First-principles data

- copper technetium chloride Cu₂TcCl₆ (space group #148): r2SCAN+rVV10 noncollinear stabilization energy relative to the most stable collinear configuration 0.6 meV per magnetic atom, non-collinear energy gain ΔE at fixed cell and atomic positions 0.9 meV per magnetic atom, noncoplanar stabilization energy relative to the most stable coplanar or collinear spin configuration 0.0 meV per magnetic atom, energy gain ΔE of the lowest spin order identified, collinear or noncollinear, vs. the candidate's own order 0.6 meV per magnetic atom, angle between the nearest non-collinear spins 120 degrees, m_net per magnetic atom (spins free to rotate) 0.00 μB